Calculated properties

[BEEF-vdW] calcium zinc oxide (Ca3ZnO) (Pm-3m): density of electronic states g(E) within roughly 0.2 eV on either side of the Fermi level = 0.620 states/eV per atom, G_H = 30.38 GPa, isotropic Young's modulus in the Voigt–Reuss–Hill (VRH) scheme = 73.94 GPa, c11 = 71.42 GPa, c12 = 29.59 GPa, c44 = 39.02 GPa
[LDA] Ca2RuPtO6 (C2/m): density of electronic states g(E) within roughly 0.2 eV on either side of the Fermi level = 0.450 states/eV per atom, spin polarisation near the Fermi level = 4.79 %, largest single-site spin moment (m_max) = 0.835 μB
[WC] Co-Ni compound Co3Ni (P-6m2), +0.5% biaxial strain in the (0001) plane: density of electronic states g(E) within roughly 0.2 eV on either side of the Fermi level = 0.980 states/eV per atom, avg. Fermi velocity v_F = 2.991 10⁵ m/s, spin polarisation near the Fermi level = -68.31 %, largest single-site spin moment (m_max) = 1.686 μB
[vdW-DF-cx] Ge3Te4 (R-3m): density of electronic states g(E) within roughly 0.2 eV on either side of the Fermi level = 0.532 states/eV per atom
[LDA] ZrTaSe2Te2 (P-3m1): density of electronic states g(E) within roughly 0.2 eV on either side of the Fermi level = 0.485 states/eV per atom
[GAM] FePtPd3Ir3 (Pmm2), on the lattice of FePtPd3Ni3: density of electronic states g(E) within roughly 0.2 eV on either side of the Fermi level = 1.007 states/eV per atom, spin polarisation near the Fermi level = -1.35 %, largest single-site spin moment (m_max) = 3.105 μB
[r2SCAN+rVV10] HfPd5 (Cmmm), on the lattice of MoPd5: density of electronic states g(E) within roughly 0.2 eV on either side of the Fermi level = 0.364 states/eV per atom
[AM05] magnesium zirconium nitride (MgZr4N5) (Immm): density of electronic states g(E) within roughly 0.2 eV on either side of the Fermi level = 0.249 states/eV per atom